r2SCAN gives Cu11Zn4GeSe16 [R3m] a density of 5.67 g/cm³, an energy above competing phases of 26 meV/atom, a cohesive energy of 3.27 eV/atom and a states at Fermi level of 0.59 per eV per atom.
r²SCAN+U gives Ni10Ge3O16 [R-3m] a density of 6.18 g/cm³ and an energy above competing phases of -3 meV/atom.
optB86b-vdW predicts that GeSbTe3 [R3m, No. 160] has a density of 6.42 g/cm³, an energy above competing phases of 27 meV/atom and a states at Fermi level of 0.59 per eV per atom.
r²SCAN+U predicts that Ni3Au6O14 [P1, No. 1] has a density of 7.16 g/cm³ and an energy above competing phases of 129 meV/atom.